DFT results

When HfGeZr<sub>2</sub>O<sub>8</sub> [P-42m] is calculated with AM05 (remark: doubtful: it includes the strain energy of another functional's geometry), the energy of mixing from HfZrO4 and GeZrO4 in the Pban structure is -37.43 meV/atom.